DFT-r2SCAN run on Y2Pd4ZnAl3 in No. 115 finished: number of electrons in occupied 4d states per Y atom = 1.9, Y 4d-band center vs. E_F (occupied states) = -2.33 eV, number of electrons in occupied 4d states per Pd atom = 9.4, Pd 4d-band center vs. E_F (occupied states) = -3.75 eV, number of electrons in occupied 3d states per Zn atom = 10, Zn 3d-band center vs. E_F (occupied states) = -7.36 eV
DFT-r2SCAN run on Rb2NpIr3O12 in No. 166 finished: number of electrons in occupied 5d states per Ir atom = 6.2, Ir 5d-band center vs. E_F (occupied states) = -4.72 eV, number of electrons in occupied 2p states per O atom = 4.7, O 2p-band center vs. E_F (occupied states) = -3.75 eV
DFT-r2SCAN run on CmCr2B6 in No. 71 finished: number of electrons in occupied 2p states per B atom = 2.4, B 2p-band center vs. E_F (occupied states) = -5.13 eV
r2SCAN+rVV10 run on Ra4SrBr10 in No. 87 finished: number of electrons in occupied 4p states per Br atom = 5.8, VBM-referenced center of mass of the occupied Br 4p partial DOS = -1.01 eV
DFT-r2SCAN run on LaCu5Si3 in No. 63 finished: number of electrons in occupied 5d states per La atom = 2.3, La 5d-band center vs. E_F (occupied states) = -2.58 eV, number of electrons in occupied 4f states per La atom = 0.2, La 4f-band center vs. E_F (occupied states) = -1.69 eV, number of electrons in occupied 3d states per Cu atom = 9.7, Cu 3d-band center vs. E_F (occupied states) = -3.75 eV
r2SCAN+rVV10 run on TlAgGeSe3 in No. 11 finished: number of electrons in occupied 6s states per Tl atom = 1.9, VBM-referenced center of mass of the occupied Tl 6s partial DOS = -4.70 eV, number of electrons in occupied 6p states per Tl atom = 1.0, number of electrons in occupied 4d states per Ag atom = 9.8, VBM-referenced center of mass of the occupied Ag 4d partial DOS = -3.77 eV, number of electrons in occupied 4s states per Ge atom = 1.3
DFT-r2SCAN run on CaAgZnGa2 in No. 119 finished: number of electrons in occupied 4p states per Ga atom = 3.0, Ga 4p-band center vs. E_F (occupied states) = -2.53 eV
r2SCAN+rVV10 run on C18H10Cl2N2O in P-1 finished: number of electrons in occupied 2p states per N atom = 3.5, VBM-referenced center of mass of the occupied N 2p partial DOS = -3.17 eV, number of electrons in occupied 3p states per Cl atom = 5.0, VBM-referenced center of mass of the occupied Cl 3p partial DOS = -2.95 eV
r2SCAN+rVV10 run on NiTe2Se2 in C2/m finished: number of electrons in occupied 4p states per Se atom = 4.4, Se 4p-band center vs. E_F (occupied states) = -3.14 eV
DFT-r2SCAN run on WNi2Rh6 in No. 12 finished: number of electrons in occupied 5d states per W atom = 4.8, W 5d-band center vs. E_F (occupied states) = -3.52 eV, number of electrons in occupied 3d states per Ni atom = 8.8, Ni 3d-band center vs. E_F (occupied states) = -1.93 eV, number of electrons in occupied 4d states per Rh atom = 8.2, Rh 4d-band center vs. E_F (occupied states) = -3.10 eV
DFT-r2SCAN run on Ti4SnSb in No. 107 finished: number of electrons in occupied 5s states per Sb atom = 1.5, Sb 5s-band center vs. E_F (occupied states) = -10.52 eV, number of electrons in occupied 5p states per Sb atom = 3.8, Sb 5p-band center vs. E_F (occupied states) = -3.83 eV
r2SCAN+rVV10 run on La3GaP in No. 12 finished: number of electrons in occupied 5d states per La atom = 2.1, La 5d-band center vs. E_F (occupied states) = -1.56 eV, number of electrons in occupied 4f states per La atom = 0.1, La 4f-band center vs. E_F (occupied states) = -1.37 eV, number of electrons in occupied 4s states per Ga atom = 1.2, Ga 4s-band center vs. E_F (occupied states) = -5.68 eV